First-principles data

trigonal CV2 (P-3m1), +2.4% strain along the [11-20] axis, no transverse cell relaxation; r2SCAN meta-GGA; mean distance to the nearest neighbour 2.014 Å; shortest distance from V to its first shell of neighbours 2.014 Å; longest distance from V to its first shell of neighbours 2.038 Å
ScY3Ga2N6 (P3m1), on the lattice of ScIn3Ga2N6; HSE06 hybrid DFT; mean distance to the nearest neighbour 2.007 Å; mean distance from the Y site to its 4 nearest neighbours 2.154 Å
TaRu3Al2 (P4/mmm), on the lattice of TaRu3In2; r2SCAN meta-GGA; mean distance to the nearest neighbour 2.723 Å; mean distance from the Al site to its 14 nearest neighbours 2.939 Å
monoclinic InGa2PSb2 (Cm), with the lattice vectors of InGa2AsSb2; r2SCAN meta-GGA; mean distance to the nearest neighbour 2.540 Å; mean distance from the P site to its 4 nearest neighbours 2.502 Å
tetragonal Cd2PtAg (P4/mmm), with the lattice vectors of Mg2PtAg; r2SCAN meta-GGA; mean distance to the nearest neighbour 2.790 Å; mean distance from the Cd site to its 13 nearest neighbours 2.940 Å
monoclinic Ag3TaS2Te2 (C2), with the lattice vectors of Ag3BiS2Te2; DFT (PBEsol); mean distance to the nearest neighbour 2.486 Å; mean distance from the Ta site to its 4 nearest neighbours 2.474 Å
rhombohedral RbCrF6 (R-3), (0001)-plane biaxial strain: -3.6%, cell clamped out of plane; r2SCAN meta-GGA; mean distance to the nearest neighbour 1.898 Å; shortest distance from F to its first shell of neighbours 1.765 Å; longest distance from F to its first shell of neighbours 1.765 Å
hexagonal silver aluminum oxide (AgAlO2) (P63/mmc), +1.12% [11-20]/[0001] shear strain; r2SCAN meta-GGA; mean distance to the nearest neighbour 1.965 Å; shortest distance from Ag to its first shell of neighbours 2.110 Å; longest distance from Ag to its first shell of neighbours 2.110 Å